GGA-PBE run on (0001)-oriented hexagonal Mn3Ga surface, thickness t = 6.3 Å (remark: not the ground state; doubtful: the cells may be in different spin or electronic states, so their differences needn't come from the stated change) finished: surface energy = 1.6 J/m^2
GGA-PBE run on Rb2SnF6 (P-3m1), (10-10) surface, 5.4 Å film finished: surface energy = 0.2 J/m^2
GGA-PBE run on (11-20)-oriented MgCdS2 surface (No. 156), thickness t = 8.2 Å finished: surface energy = 0.4 J/m^2
GGA-PBEsol run on HfO2 (P42/nmc), (100) surface, 10.7 Å film finished: surface energy = 1.3 J/m^2
SevenNet-l3i5 (machine-learned potential) run on (11-20)-oriented α-lithium metaaluminate surface, thickness t = 5.7 Å finished: surface energy = 1.8 J/m^2
GGA-PBE run on orthorhombic LaScO3 (Pnma), (001) surface, 5.6 Å film (remark: doubtful: it includes the strain energy of another functional's geometry) finished: surface energy = 1.1 J/m^2
SevenNet-0 (machine-learned potential) run on (11-20)-oriented In3GaAlP5 surface (No. 160), thickness t = 8.1 Å finished: surface energy = 0.5 J/m^2
GGA-PBEsol run on (010)-oriented Hf4ZnSn surface (No. 12), thickness t = 5.4 Å finished: surface energy = 2.0 J/m^2
GGA-PBEsol run on PtSeTe (P3m1), (11-20) surface, 9.8 Å film finished: surface energy = 0.9 J/m^2
GGA-PBEsol run on nickel monophosphide (NiP) (No. 61), (010) face, thickness t = 6.9 Å finished: surface energy = 1.1 J/m^2
GGA-PBE run on CoNiAl2 (P4/mmm), (110) surface, 8.2 Å film finished: surface energy = 1.8 J/m^2
LDA run on actinium (Ac) (No. 225), (110) face, thickness t = 9.8 Å (remark: doubtful: it includes the strain energy of another functional's geometry) finished: surface energy = 0.8 J/m^2
SevenNet-0 (machine-learned potential) run on lithium nitride hydride (Li4NH) (No. 88), (001) face, thickness t = 9.8 Å finished: surface energy = 0.7 J/m^2
PET-MAD-S 1.6 (machine-learned potential) run on (100)-oriented B19 MoIr surface (No. 51), thickness t = 13.4 Å finished: surface energy = 2.8 J/m^2
LDA run on (010)-oriented RuVO4 surface (No. 65), thickness t = 6.6 Å finished: surface energy = 0.9 J/m^2
GGA-PBEsol run on (100)-oriented SbVTe4 surface (No. 31), thickness t = 5.4 Å finished: surface energy = 0.3 J/m^2
GGA-PBEsol run on aluminium nitride (AlN) (No. 216), (110) face, thickness t = 4.6 Å finished: surface energy = 2.5 J/m^2
PET-OMAD-S (machine-learned potential) run on (100)-oriented CuAl6 surface (No. 12), thickness t = 8.9 Å finished: surface energy = 1.1 J/m^2
r²SCAN run on rock-salt SrO (Fm-3m), (110) surface, 5.4 Å film (remark: doubtful: it includes the strain energy of another functional's geometry) finished: surface energy = 1.5 J/m^2
GGA-PBE run on (001)-oriented ε-dititanium nitride surface, thickness t = 6.0 Å (remark: doubtful: it includes the strain energy of another functional's geometry) finished: surface energy = 2.7 J/m^2
GGA-PBE run on (110)-oriented rocksalt cadmium(II) telluride surface, thickness t = 6.4 Å finished: surface energy = 0.4 J/m^2
GGA-PBE run on Ti2MnCo (P4/mmm), (110) surface, 4.2 Å film (remark: doubtful: it includes the strain energy of another functional's geometry) finished: surface energy = 2.4 J/m^2
PET-OMat-S (machine-learned potential) run on (110)-oriented YPtCd surface (No. 107), thickness t = 7.8 Å finished: surface energy = 0.8 J/m^2
rigid-ion Morse (force field) run on ZrO2 (P42/nmc), (100) surface, 7.2 Å film (remark: doubtful) finished: surface energy = 2.4 J/m^2 [observed: ZrO2 (tetragonal, P42/nmc): mean surface energy = 0.9 J/m² (powder, nanostructure, surface enthalpy, nanocrystalline, area from XRD crystallite size, oxide melt solution calorimetry)]